TiAlMoNi (space group Cmm2) | MACE-MPA-0 (machine-learned potential) (remark: doubtful: the cell and its end members may not have kept one structure) | ΔH_mix relative to Ti2MoNi (P4/mmm) and Al2MoNi (P4/mmm): -9.504 meV/atom
orthorhombic Al1 Mo3 Ni3 Ti5 (space group Cmm2) | MACE-MPA-0 (machine-learned potential) (remark: doubtful: the cell and its end members may not have kept one structure) | ΔH_mix relative to Ti2MoNi (P4/mmm) and Al2MoNi (P4/mmm): -4.997 meV/atom